{"compound": "Ta2MoN3", "space_group": "P-6m2", "method": "mBEEF", "density of states within about 0.4 eV of the Fermi level [states/eV per atom]": 0.328}
{"compound": "HfIrCu4", "space_group": "F-43m", "system": "neutral H interstitial (H(i)), simulation box of 24 atoms", "method": "r²SCAN+SOC", "density of states within about 0.4 eV of the Fermi level [states/eV per atom]": 0.528}
{"compound": "ZrMoCN", "space_group": "P3", "method": "r2SCAN", "density of states within about 0.4 eV of the Fermi level [states/eV per atom]": 0.441}
{"compound": "Ru4Ir5Co3", "space_group": "P3m1", "method": "SCAN+rVV10", "density of states within about 0.4 eV of the Fermi level [states/eV per atom]": 0.936, "spin polarisation near the Fermi level [%]": -0.40, "largest spin moment on one atom [μB]": 1.883}
{"compound": "Ba2Ag4SbAs3", "space_group": "P-4m2", "system": "neutral As vacancy (V(As)) (4-fold site), simulation box of 30 atoms", "method": "HSE12s", "remark": "doubtful: the average over energy may be far from the value at the Fermi level itself, and can even change the other way", "density of states within about 0.4 eV of the Fermi level [states/eV per atom]": 0.237}
{"compound": "Ti3Ni2Au3", "space_group": "P-62m", "method": "HISS", "remark": "doubtful: the average over energy may be far from the value at the Fermi level itself, and can even change the other way", "density of states within about 0.4 eV of the Fermi level [states/eV per atom]": 0.436}
{"compound": "TaPt3S4Se4", "space_group": "P3m1", "system": "Br-for-S substitution (Br(S)) (site 4 of 4), substituted fraction x = 1/12", "method": "r²SCAN+D3(BJ)", "density of states within about 0.4 eV of the Fermi level [states/eV per atom]": 0.190}
{"compound": "RuZnO4", "space_group": "P2/c", "method": "r2SCAN", "density of states within about 0.4 eV of the Fermi level [states/eV per atom]": 0.629}